Formula & Space group & Theory & Result \\
\hline
Rb2TaSCl5 & I4mm & rev-vdW-DF2 & shear modulus (Hill average) 8.99 GPa; Young's modulus (Hill average) 22.93 GPa; elastic constant C11 34.92 GPa; elastic constant C12 6.44 GPa; elastic constant C13 11.93 GPa \\
Sc$_3$Ni$_2$Zn & #123 & r²SCAN & shear modulus (Hill average) 48.35 GPa; Young's modulus (Hill average) 125.5 GPa; elastic constant C11 165.4 GPa; elastic constant C12 81.19 GPa; elastic constant C13 69.68 GPa; elastic constant C33 159.5 GPa \\
Nb$_4$CuAl & #97 & SevenNet-0 (machine-learned potential) & shear modulus (Hill average) 24.91 GPa; Young's modulus (Hill average) 71.23 GPa; elastic constant C11 200.7 GPa; elastic constant C12 161.6 GPa; elastic constant C13 150.7 GPa; elastic constant C33 197.2 GPa \\
ZrHf$_2$NbN$_4$ & #123 & SevenNet-0 (machine-learned potential) & shear modulus (Hill average) 92.09 GPa; Young's modulus (Hill average) 249.6 GPa; elastic constant C11 415.7 GPa; elastic constant C12 278.4 GPa; elastic constant C13 175.0 GPa; elastic constant C33 498.8 GPa \\